Computed values

CuAu-ordered Ga₂SbAs in No. 115 by r²SCAN+D4 (remark: doubtful: it includes the strain energy of another functional's geometry) -> alloy formation enthalpy from the F4̄3m parent compounds GaSb and GaAs 34.93 meV per atom